Computed values

compound & functional & remark & result \\
\hline
gas-phase dissociative electron attachment e⁻ + BMe2(OEt) → BMe(OEt)⁻ + CH3 & PBE0-D3(BJ)//ωB97X-D3(BJ) & not checked against measurements & thermochemical threshold energy at 0 K 4.23 eV \\
Cp(ads) → cyclo[CCHCHCHCH](ads) + H(ads) on TiN(100) (N/Ti termination) & r²SCAN+rVV10//rev-vdW-DF2 & not checked against measurements & reaction energy (each species adsorbed separately) 1.47 eV \\